DFT results

Q: What does HSE give for a complex of a Zn dopant on an In site and a Si dopant on an In site (Zn_In–Si_In) in cubic indium oxide (charge +1, spin 1/2, on the In site with 6 O at a mean 2.19 Å and the In site with 6 O at a mean 2.19 Å, about C1 symmetry, nucleus: In with 6 O at 2.14 to 2.41 Å, 2.19 Å from the atom with the most spin) (remark: a lower, rearranged state exists; the isotropic part lacks core polarization)?
A: The isotropic ¹¹⁵In hyperfine coupling a is -87.8 MHz and the axial ¹¹⁵In hyperfine coupling b (A∥ = a + 2b) is 1.07 MHz.

Task: estimate the PBEsol on HSE06 geometries result for a complex of an In dopant on a Ga site and a Be dopant on a Ga site (In_Ga–Be_Ga) in gallium nitride (charge 0, spin 1/2, about C1 symmetry, nucleus: In with 4 N at 2.10 to 2.12 Å, part of the defect, 3.82 Å from the atom with the most spin) (remark: the isotropic part lacks core polarization).
Answer: isotropic ¹¹⁵In hyperfine coupling a -9.26 MHz and axial ¹¹⁵In hyperfine coupling b (A∥ = a + 2b) 0.55 MHz

Task: estimate the PBEsol on HSE06 geometries result for a vacancy of O next to a vacancy of O in InGaZnO4 (P2/m) (Ga and Zn ordered in rows, charge +1, spin 1/2, on the O site with 3 In and 1 Zn at a mean 2.12 Å and the O site with 3 In and 1 Zn at a mean 2.12 Å, about C2h symmetry, nucleus: In with 4 O at 2.17 to 2.26 Å, 3.3 Å from the atom with the most spin, mean of 2 alike) (remark: this charge is never the stable one; the isotropic part lacks core polarization).
Answer: isotropic ¹¹⁵In hyperfine coupling a -17.5 MHz and axial ¹¹⁵In hyperfine coupling b (A∥ = a + 2b) 19.1 MHz

Task: estimate the DD-PBE0 on HSE06 geometries result for a complex of an In dopant on a Sn site and a Ga dopant on a Sn site (In_Sn–Ga_Sn) in rutile tin dioxide (charge -1, spin 1/2, about Cs symmetry, nucleus: In with 6 O at 2.11 to 2.28 Å, part of the defect, 2.28 Å from the atom with the most spin) (remark: the isotropic part lacks core polarization).
Answer: isotropic ¹¹⁵In hyperfine coupling a -53.6 MHz and axial ¹¹⁵In hyperfine coupling b (A∥ = a + 2b) -2.02 MHz

Q: What does PBEsol on HSE06 geometries give for C on P's site next to a vacancy of P in zinc-blende InP (F-43m) (charge +1, spin 1/2, about Cs symmetry, nucleus: In with 4 P at 2.55 to 2.60 Å, 8.4 Å from the atom with the most spin, mean of 2 alike) (remark: this charge is never the stable one; rough, as it's sensitive to the k-mesh; the isotropic part lacks core polarization)?
A: The isotropic ¹¹⁵In hyperfine coupling a is 39.2 MHz and the axial ¹¹⁵In hyperfine coupling b (A∥ = a + 2b) is 1.65 MHz.